First-principles data

* Fe5Co (P-3m1), (10-10) surface, ending in 2 Fe over FeCo: r2SCAN meta-GGA workfunction 4.04 eV
* Ca3IrO6 (R-3), (01-12) surface, ending in CaO2 over Ca, from the bulk band edges: r2SCAN meta-GGA EA 3.37 eV
* Ga2SnO4 (Ama2), (1 0 0) face, top layer O, then Ga, from the bulk band edges: r2SCAN meta-GGA EA 3.09 eV
* CuZn3InS5 (P1), Al on Zn's site, site 1a at 0.0 0.2 0.4, in the growth that favours it most: r²SCAN with HSE06 band edges formation energy (charge +1, Fermi level at VBM) -1.00 eV, formation energy (charge 0, Fermi level at VBM) 1.15 eV, formation energy (charge -1, Fermi level at VBM) 3.55 eV
* V3GaC2 (P63/mmc), (10-10) face, top layer 0.5 Ga (out of VGa), then V (out of VC), C (out of VC), VGa0.5 (out of VGa) and VC: r2SCAN meta-GGA workfunction 4.25 eV
* CsBrF (I4/mmm), (1 1 0) face, top layer CsBrF, then CsBrF: r²SCAN+rVV10 isotropic part of the surface stress tensor (positive for tension) 0.3 N/m
* LaPd5 (P6/mmm), (10-11) face, top layer LaPd2, then Pd: r2SCAN meta-GGA workfunction 3.82 eV
* SiS2 (P21/c), point defect As_Si: r²SCAN+rVV10 with HSE06 band edges full width at half maximum of the emission band at room temperature for hole capture at charge -1 0.41 eV
* Sc2S3 (P-1), Sm on Sc's site, site 2i at 0.33 0.75 0.75, in the growth that favours it most: r²SCAN with HSE06 band edges formation energy (charge 0, Fermi level at VBM) 0.55 eV
* CdCoCl4 (C2/m): r²SCAN+U+rVV10 calculated Eg (monolayer) 3.34 eV, calculated monolayer direct band gap 3.36 eV
* NiAs-type PtPb, (0001) face, top layer Pt, then Pb: r2SCAN meta-GGA workfunction 4.65 eV
* Mg2NiO3 (Immm), (1 0 1) face, top layer MgO, then NiO: r²SCAN+U calculated surface band gap 2.84 eV